Computed values

According to optB88-vdW, Cs2TcBr6 (cesium technetium bromide) (Fm-3m) (remark: doubtful: it includes the strain energy of another functional's geometry) has a formation energy of -1.40 eV/atom.
According to WC, Cu2SiSeTe2 (Cmc21) (remark: doubtful: it includes the strain energy of another functional's geometry) has a formation energy of 0.01 eV/atom.
At the MACE-MPA-0 (machine-learned potential) level, YTi2Co3 intermetallic (P4/mmm) shows a formation energy of -0.30 eV/atom.
At the PET-MAD-S 1.6 (machine-learned potential) level, VTe4 (P4/mcc) shows a formation energy of -0.18 eV/atom.
At the r²SCAN level, PbCdSn2Se4 (Cccm) shows a formation energy of -0.51 eV/atom.
At the PBEsol+D3(BJ) level, La4As3N (Pm-3m) (remark: doubtful: it includes the strain energy of another functional's geometry) shows a formation energy of -1.30 eV/atom.
At the LDA level, MgZnBiSbN4 (Pc) (remark: doubtful: it includes the strain energy of another functional's geometry) shows a formation energy of -0.20 eV/atom.
According to r²SCAN, CdZn2STe2 (P3m1) has a formation energy of -0.66 eV/atom.
According to PBEsol+D3(BJ), Cd4ZnSe2S3 (P1) (remark: doubtful: it includes the strain energy of another functional's geometry) has a formation energy of -0.61 eV/atom.
According to r²SCAN, Nb3VN4 (P3m1) has a formation energy of -0.92 eV/atom.
At the TM level, Mg3Ir2PtIn3 intermetallic (P-62m) (remark: doubtful: it includes the strain energy of another functional's geometry) shows a formation energy of -0.34 eV/atom.
At the PBEsol level, La4RhPd intermetallic (P4/mcc) shows a formation energy of -0.46 eV/atom.